Within ωB97M-V/SMD//B3LYP-D4 with no outer waters, aqueous [Au(C2H2N3)2]⁻ (linear, singlet, ligand bound by 2 ring N; ligand, in any protonation state: 1,2,4-triazole) is found to have an intrinsic atomic orbital charge on Au of 0.46 e and a mean intrinsic atomic orbital charge per 1,2,4-triazole ligand of -0.73 e.